{"compound": "T-phase (P42/nmc) Hf0.5Zr0.5O2 (001) film with 6 layers of metal ions and vacuum on both sides", "system": "indexed on a 3.6 × 3.6 × 5.2 Å cell, Hf and Zr in alternate planes, with 1 × (O replaced by 2 F) on each face per 26 Å² cell", "method": "PBEsol on r2SCAN+rVV10 geometries", "remark": "not checked against measurements", "energy of the parent bulk crystal relative to the bulk monoclinic (P21/c) phase [meV per cation]": 106.7}
{"compound": "vacuum-separated HfO2 (001) slab containing 6 cation planes and constructed from the non-centrosymmetric orthorhombic structure (space group Pca2_1)", "system": "polar axis c, in-plane lattice relaxed, with areas as cut, bare, faces named by its polarization as cut", "method": "PBEsol on r2SCAN+rVV10 geometries", "remark": "not checked against measurements", "energy of the parent bulk crystal relative to the bulk monoclinic (P21/c) phase [meV per cation]": 60.0}
{"compound": "T-phase (P42/nmc) ZrO2 (100) film with 8 layers of metal ions and vacuum on both sides", "system": "indexed on a 3.6 × 3.6 × 5.2 Å cell, with 1 × (3 O replaced by 2 N) on each face per 37 Å² cell", "method": "r2SCAN on r2SCAN+rVV10 geometries", "remark": "not checked against measurements", "energy of the parent bulk crystal relative to the bulk monoclinic (P21/c) phase [meV per cation]": 79.8}